Simulation summary

## CsGdBeTe3 (Cmcm)
r2SCAN+rVV10 results
shear modulus: 13 GPa
Young's modulus: 32 GPa

## Be3Ti7N9 (R3m)
r²SCAN results
magnetic moment: 0.0 μB/atom

## NaAlSn2 (P212121)
GGA-PBE results
magnetic moment: 0.0 μB/atom

## CsMn2F6 (Imma)
PBE+U results
magnetic moment: 1.0 μB/atom